First-principles data

| Formula | System | Method | Remark | Harmonic wavenumber of the band's lowest mode [cm-1] | Harmonic wavenumber of the band's highest mode [cm-1] |
|---|---|---|---|---|---|
| H-passivated Si(100)-2×1 surface made up of H–Si–Si–H dimers | band of the umbrella of CH3 bonded to N (4 modes per cell) at the reacting site after the step Si-H* + HfCp(NMe2)3 → Si-Hf(C5H5)(NMe2)2* + HNMe2, 1.2 nm² cell | r2SCAN+rVV10 | the product may have lower forms | 1418 | 1448 |